Simulation summary

Crystal, Space group, Case, Method, Average band velocity magnitude at E_F [10⁵ m/s]
Cu3Ir, Pmm2, at the lattice parameters of IrCo3, PBEsol, 3.726